Simulation summary

formula & symmetry & method & remark & result \\
\hline
ordered Rb0.5K0.5Sr0.75Ca0.25P & Fmm2 & optB88-vdW & - & volume 35.7 Å³ per atom \\
Ta2MoO8 & Cmm2 & PET-OMat-S (machine-learned potential) & - & lowest optical phonon at the zone centre (negative if imaginary) -290.6 cm⁻¹ \\
Cu2ZrSe3 & C2/m & AM05 & doubtful: it includes the strain energy of another functional's geometry & formation energy -0.74 eV per atom \\
InAl4N2P3 & R3m & r²SCAN & without LO-TO splitting & highest zone-center phonon frequency 743 cm⁻¹ \\
Rb2OsO2F4 & C2/m & DFT-LDA & doubtful & mean electronic relative permittivity 2.707; long-wavelength refractive index (mean over directions) 1.645 \\
Bi2OTe2 & C2/m & r2SCAN+rVV10 & - & calculated band gap 0.44 eV \\
ScCuIn & P63/mmc & WC & - & calculated band gap 0.00 eV \\
Sc6In4AlGa & I4/mmm & r²SCAN & - & formation energy -0.55 eV per atom \\